With LDA, we obtain for CsCu2BiCl6 (R-3) a lowest zone-centre optic mode frequency (negative when imaginary) of 10.88 cm-1.